First-principles data

crystal, case, functional, remark, ¹⁷O QCC (C_Q) [MHz]
InGaZnO4 with an amorphous structure, "O atom (bonded to 1 In, 1 Ga and 2 Zn; 3.23 Å from the defect) at interstitial H (charge -1; as a hydroxyl; nearest metals Ga at 2.4 Å, Ga at 2.5 Å, Zn at 2.8 Å, Ga at 2.9 Å and Ga at 3.1 Å)", HSE06 on r²SCAN geometries, "such values missed their lab check; a learned potential made the glass; metals trap two of the electrons, and in HSE06 such forms are almost never as stable as charge +1", 2.13